Computed values

Compound  Theory  Remark  Result
a-B2Si2O7 on a 4H-SiC substrate  r²SCAN  a learned potential made the glass  insulator mass density ρ 1.890 g cm⁻³; ion-clamped dielectric constant of the insulator 2.024
amorphous Ca2Sm2O5 on GaN  r²SCAN  a learned potential made the glass  insulator mass density ρ 5.015 g cm⁻³; ion-clamped dielectric constant of the insulator 3.541
a-Be0.6Hf0.4O1.4 on a 4H-SiC substrate  r²SCAN  a learned potential made the glass  insulator mass density ρ 6.359 g cm⁻³; ion-clamped dielectric constant of the insulator 3.496
a-La0.5Ta0.5O1.71N0.19 on an InAs substrate  r²SCAN  a learned potential made the glass; this method failed its lab check  insulator mass density ρ 6.932 g cm⁻³; ion-clamped dielectric constant of the insulator 4.232
amorphous B2Hf2O7 on InAs  r²SCAN  a learned potential made the glass; this method failed its lab check  insulator mass density ρ 5.603 g cm⁻³; ion-clamped dielectric constant of the insulator 3.046
a-Zr0.7Ta0.3O2.15 on a Si3Ge substrate  r²SCAN  a learned potential made the glass; this method failed its lab check  insulator mass density ρ 5.855 g cm⁻³; ion-clamped dielectric constant of the insulator 4.236
a-Zr0.6Ga0.4O1.1N0.47 on a 4H-SiC substrate  r²SCAN  a learned potential made the glass  insulator mass density ρ 5.188 g cm⁻³; ion-clamped dielectric constant of the insulator 4.954
a-Hf0.6Zr0.4O2 on a GaAs substrate  r²SCAN  a learned potential made the glass; this method failed its lab check  insulator mass density ρ 7.466 g cm⁻³; ion-clamped dielectric constant of the insulator 4.256
a-Zr0.9Al0.1O1.95 on a 1L WSe2 substrate  r²SCAN  a learned potential made the glass; this method failed its lab check  insulator mass density ρ 5.057 g cm⁻³; ion-clamped dielectric constant of the insulator 4.309
a-In0.7Sc0.3O1.29N0.14 on a Si substrate  r²SCAN  a learned potential made the glass; this method failed its lab check  insulator mass density ρ 5.699 g cm⁻³
amorphous Ta0.7Zn0.3O1.49N0.37 on GaN  r²SCAN  a learned potential made the glass  insulator mass density ρ 7.335 g cm⁻³; ion-clamped dielectric constant of the insulator 4.630
amorphous Y0.7Si0.3O1.65 on monolayer MoS2  r²SCAN  a learned potential made the glass; this method failed its lab check  insulator mass density ρ 4.330 g cm⁻³; ion-clamped dielectric constant of the insulator 3.310
a-Dy0.7Y0.3O1.5 on a GaN substrate  r²SCAN  a learned potential made the glass  insulator mass density ρ 7.115 g cm⁻³; ion-clamped dielectric constant of the insulator 3.775
a-Al0.6Si0.4O1.7 on a 1L MoTe2 substrate  r²SCAN  a learned potential made the glass; this method failed its lab check  insulator mass density ρ 2.423 g cm⁻³; ion-clamped dielectric constant of the insulator 2.313
a-Ga0.9Ta0.1O1.6 on a GaN substrate  r²SCAN  a learned potential made the glass  insulator mass density ρ 5.437 g cm⁻³; ion-clamped dielectric constant of the insulator 3.499
amorphous Hf0.7Nb0.3O2.15 on GaN  r²SCAN  a learned potential made the glass  insulator mass density ρ 6.939 g cm⁻³; ion-clamped dielectric constant of the insulator 4.020